According to HSE06 on r²SCAN geometries, a Zn atom (bonded to 5 O; 3.81 Å from the defect) at interstitial H (charge +1; as a hydroxyl; nearest metals Zn at 2.5 Å, Zn at 2.5 Å, Zn at 2.6 Å, Zn at 2.7 Å and Ga at 3.2 Å) in non-crystalline In–Ga–Zn oxide with [In]:[Ga]:[Zn] = 1:1:4 (remark: such values missed their lab check; a learned potential made the glass) has a ⁶⁷Zn quadrupolar coupling constant C_Q of 18.2 MHz.
According to transition-state theory on optB88-vdW//r²SCAN+rVV10, the reaction Ru(EtCp)(NC4H4) → Ru(EtCp)* + NC4H4* (Ru(EtCp)(NC4H4) = (ethylcyclopentadienyl)(pyrrolyl)ruthenium) at a full inhibitor layer of (dimethylamino)trimethylsilane (bound by SiMe3(NMe2) → SiC5H14N* + ½ H2; 1.9 per nm²), less one molecule per cell, on bare Ru(0001) slab (1.57 nm² cell, gas at 10 Pa) (remark: not checked against measurements; from a constrained structure, not a true saddle; the product can fall back, so it assumes a further step that takes 1 s; with estimated vibrations) has a log10(net TOF / s⁻¹) at 150 °C, without competing reactions of 1.9, a log10(net TOF / s⁻¹) at 250 °C, without competing reactions of 1.7 and a log10(net TOF / s⁻¹) at 350 °C, without competing reactions of 1.6.
At the rev-vdW-DF2//r²SCAN+rVV10 level, the etch step *Cu + *Br → CuBr(g) (the Cu is an adatom, and takes Br from the terrace) on Cu(100) with a terrace Br density of 1.0 per nm² (1.01 nm² cell) (remark: not checked against measurements) shows a reaction energy to the separated products of 2.87 eV, a surface reaction energy before product desorption of 0.12 eV and an E_des(product) of 2.75 eV.
According to RPBE//rev-vdW-DF2, Rh(PF3)3 on Si-terminated MnP-type RhSi(011), axes b < a < c (remark: the same calculation in rev-vdW-DF2 missed its lab check) has an E_form using solid Rh and HF, PH3 and H2 gases as references of -5.39 eV.
At the B2GP-PLYP-D3(BJ)//ωB97X-D3(BJ) level, the gas-phase dissociation GeH3(iPr) → GeH3 + iPr (remark: not checked against measurements) shows a bond dissociation energy at 0 K of 3.03 eV.
According to HSE06 on r²SCAN geometries, an H atom (neighbours Zn at 1.66 Å (which has 3 O), In at 1.82 Å (4 O); nearest O at 2.37 and 2.72 Å) at an O vacancy holding one H (charge -1; as H on metal; the missing O was bonded to 3 In and 1 Zn; nearest metals Ga at 1.6 Å, In at 1.7 Å, In at 2.4 Å, Zn at 3.0 Å and In at 3.6 Å) in amorphous In-Ga-Zn oxide (In:Ga:Zn = 2:1:1) (remark: such values missed their lab check, which had only other elements; a learned potential made the glass; metals trap two of the electrons, and in HSE06 such forms are almost never as stable as charge +1) has a ²H C_Q of 0.065 MHz and an EFG tensor asymmetry of 0.43.
At the rev-vdW-DF2//r²SCAN+rVV10 level, the reaction [C6H4N3]* + HfCl4 → Cl* + [C6H4N3]HfCl3 at a full inhibitor layer of benzotriazole (bound by benzotriazole + NH2* → C6H4N3* + NH3; 3.4 per nm²), less one molecule per cell, on amorphous Si3N4 with 4.3×10¹⁴ cm⁻² NH2 and 4.3×10¹⁴ cm⁻² NH (1.16 nm² cell) (remark: not checked against measurements; its edge-sharing tetrahedra may be unusually reactive; one patch of a glass that a learned potential made; the slab has a lower form) shows a ΔE_rxn (separated reactants → adsorbed products) of -0.74 eV and an overall energy change of reaction from isolated reactants to isolated products of 0.26 eV.
At the LDA on r²SCAN+rVV10 geometries level, a free-standing (011) film of 4 cation layers cut from monoclinic (P21/c) Hf0.5Zr0.5O2 (Hf and Zr in alternate planes, bare) (remark: not checked against measurements) shows a γ_surf (mean of both faces) of 1.7 J/m², an energy with respect to the bulk monoclinic (P21/c) phase of 989.2 meV per cation and an absolute vacuum-level difference between the two surfaces of 0.00 eV.